Calculated properties

r2SCAN+rVV10 gives hydroxylated anatase TiO2(001), with 4.7 terminal OH per nm², after adsorbing 6.2 HF per nm² (1.28 nm² cell) (remark: a rebuilt layer, which a real surface needn't reach; from a provisional projection) a mean ICOHP per F-Ti bond, added F with 2 Ti neighbors of -3.27 eV and a mean fluorine–titanium bond order (ICOBI) for added fluorine bound to 2 Ti of 0.37.